First-principles data

crystal  symmetry  case  method  remark  result
ordered Ga$_{0.125}$Al$_{0.875}$N  Cm, no. 8  point defect Zn$_\text{i}$, an ordered alloy  DFT-r2SCAN  -  Bader charge of the Zn atom (defect charge +2) 0.94 e; Bader charge of the Zn atom (defect charge 0) 0.15 e; Bader charge of the Zn atom (defect charge -2) 0.51 e
bare Cu(111) surface  -  reaction pyrrole → C4H4N* + H* (by C-H scission), 0.88 nm² cell, gas at 10 Pa  transition-state theory on r2SCAN+rVV10  this method missed its lab check on sticking probabilities; assumes that the H is carried off; with estimated vibrations  log10 of the net rate per site in s⁻¹, ignoring competing reactions (150 °C) -3.7; log10 of the net rate per site in s⁻¹, ignoring competing reactions (250 °C) -2.8; log10 of the net rate per site in s⁻¹, ignoring competing reactions (350 °C) -2.2; log10 of the net rate per site in s⁻¹, ignoring competing reactions (450 °C) -1.7
(2×1)-reconstructed Si$_{0.5}$Ge$_{0.5}$(100) surface with each dimer atom terminated by one fluorine atom  -  etch step (*GeF)(*Si)2SiF + HF(g) → (*Si)2SiF2 + *GeHF (HF breaking the Si-Ge dimer bond), at the Si that starts bonded to F at 1.60, Si at 2.35, Si at 2.36 and Ge at 2.47 Å, whose 2.47 Å bond breaks, 1.22 nm² cell  transition-state theory on HSE06-D3(BJ)//r2SCAN+rVV10 with a ωB97M-V cluster correction  r2SCAN+rVV10 missed its lab check on barriers; one random arrangement of the alloy  log10 of the rate of crossing the barrier in s⁻¹ (from the gas at 1 Torr, per free site, 25 °C) -12.9; log10 of the rate of crossing the barrier in s⁻¹ (from the gas at 1 Torr, per free site, 250 °C) -6.1; log10 of the rate of crossing the barrier in s⁻¹ (from the gas at 1 Torr, per free site, 600 °C) -2.4; log10 of the rate constant of crossing the barrier in s⁻¹ (from the adsorbed state, 25 °C) -9.1; log10 of the rate constant of crossing the barrier in s⁻¹ (from the adsorbed state, 250 °C) 0.4; log10 of the rate constant of crossing the barrier in s⁻¹ (from the adsorbed state, 600 °C) 5.4
cleavage of the CBr$_2$I–F bond in gas-phase CFBr$_2$I  -  -  PBE0-D3(BJ)//ωB97X-D3(BJ)  not checked against measurements  bond dissociation energy at 0 K 4.21 eV
β-Si3N4  P63/m  Ti on Si's site, net spin 1 μB at charge -1 and 2 μB at charge -2  HISS + one-dimensional multiphonon theory with HSE06 coupling  other routes probably dominate; depends on where the coupling is taken; such values missed their lab check badly, and real capture can be far faster  direct multiphonon capture cross-section at 300 K (electron capture at charge -1) 3e-20 cm²
gas-phase ion-pair dissociation e⁻ + SiH(NH$_2$) → Si(NH$_2$)⁺ + H⁻ + e⁻  -  -  r2SCAN-D4//ωB97X-D3(BJ)  not checked against measurements  thermochemical threshold energy at 0 K 9.40 eV
gas-phase reaction between MoF$_6$ and SiH$_3$ yielding MoF$_5$ and SiH$_3$F by abstraction  -  -  ωB97X-D3(BJ)  -  reaction entropy at 298 K and 1 bar 35.0 J/(mol K); zero-point contribution to the reaction enthalpy 6.9 kJ/mol
V_O with added F near the a-HfO$_2$/a-In$_3$GaZn$_2$O$_8$ interface  -  2.9 Å into the amorphous In3GaZn2O8 from interface 1  DFT-HSE06  one site in one model; includes a wider rearrangement of the stack; a lower structure may be missing; not checked against measurements  passivation reaction energy (negative if exothermic) exchanging atoms with F2 molecules (Fermi level at mid-gap of amorphous In3GaZn2O8) -2.80 eV; passivation reaction energy (negative if exothermic) from HF, releasing 1/2 H2 (Fermi level at mid-gap of amorphous In3GaZn2O8) 0.10 eV
scission by aqueous HF$_2$⁻ of the Ge–N bond in a Ge(OH)$_3$-NH$_2$ cluster modeling the oxidized surface of germanium nitride  -  3 further explicit waters, etchant at 1 mol/L, an alternative to the lowest path found, associative path  LC-ωPBE-D3(BJ)/SMD//B3LYP-D4  this method missed its lab check  Gibbs energy barrier at 25 °C (largest rise from the reactants or any minimum reached first) 35.3 kJ/mol
Pd_5 cluster adsorbed on Ta(110)  -  lowest heaped or upright form  r2SCAN+rVV10  -  shortest Pd-Pd distance within the cluster 2.62 Å; shortest distance to a surface Ta atom 2.52 Å; net Bader charge on the cluster -2.78 e; net Hirshfeld spin moment on the cluster 0.0 μB; adhesion energy against the free cluster frozen in this shape (positive if bound) 15.89 eV
non-crystalline Ga-Zn oxide of metal composition Ga:Zn = 1:1  -  Zn atom (bonded to 4 O; 3.12 Å from the defect) at interstitial H (charge -1; as a hydroxyl; nearest metals Ga at 2.5 Å, Ga at 2.5 Å, Zn at 2.5 Å, Zn at 2.6 Å and Zn at 2.8 Å)  DFT-r2SCAN  such values missed their lab check; a learned potential made the glass; metals trap two of the electrons, and in HSE06 such forms are almost never as stable as charge +1  quadrupole coupling C_Q of ⁶⁷Zn -13.2 MHz; field-gradient asymmetry η 0.23
TiSi2  Fddd  Re on Si's site, with a the shortest axis and c the longest  DFT-PBEsol  not checked against measurements  formation energy relative to that of Re's most stable site (extreme Ti-rich limit, where a native defect costs no energy) 0.35 eV; formation energy relative to that of Re's most stable site (extreme Si-rich limit, where a native defect costs no energy) 5.64 eV; formation energy relative to that of Re's most stable site (chemical potentials midway between their two extremes) 3.00 eV